Computed values

Calculations on zirconium substituting for calcium (ZrCa) in CaPd2Sb (Pnma, orthorhombic) (1 of 8 replaced) with PBEsol yield a N(E) within ~0.4 eV of E_F of 0.344 states/eV per atom.
Calculations on ZrCuGa (P-6m2, hexagonal) with BEEF-vdW yield a N(E) within ~0.4 eV of E_F of 0.634 states/eV per atom.
With r²SCAN+SOC, we obtain for Ta2Pt9In (P4/mmm) a N(E) within ~0.4 eV of E_F of 0.567 states/eV per atom.
Calculations on TaNbW2 (Pmmm, orthorhombic) with SOGGA yield a N(E) within ~0.4 eV of E_F of 0.754 states/eV per atom.
With GFN1-xTB (tight binding), we obtain for antimony substituting for molybdenum (SbMo) (site 3 of 3) in TiMo3S5Se3 (Cm, monoclinic) (1 of 6 replaced) (remark: doubtful: it relaxed to a cell whose proportions differ from the given one's by over 8%) a N(E) within ~0.4 eV of E_F of 0.417 states/eV per atom.
With PBEsol, we obtain for a neutral silicon vacancy (VSi) (site 2 of 4) in ZrMoSi4C6 (Pmm2, orthorhombic) (simulation box of 48 atoms) a N(E) within ~0.4 eV of E_F of 0.246 states/eV per atom.
Calculations on Ag5Cu (Amm2) with LDA yield a N(E) within ~0.4 eV of E_F of 0.289 states/eV per atom.
With TM, we obtain for CaYPd5Si2 (P4/mmm) a N(E) within ~0.4 eV of E_F of 0.461 states/eV per atom.
Calculations on TaPtGe (Pnma) with HSE06 yield a N(E) within ~0.4 eV of E_F of 0.392 states/eV per atom.
Calculations on SrYPt2P2 (P-3m1, trigonal) with MGGAC yield a N(E) within ~0.4 eV of E_F of 0.236 states/eV per atom.
Calculations on Pt2Si (P31m) with mBEEF yield a N(E) within ~0.4 eV of E_F of 0.185 states/eV per atom.
Calculations on neutral palladium on the lanthanum site (PdLa) in BaLaPd2Sb2 (P-3m1, trigonal) (simulation box of 24 atoms) with PBEsol (remark: doubtful) yield a N(E) within ~0.4 eV of E_F of 0.557 states/eV per atom.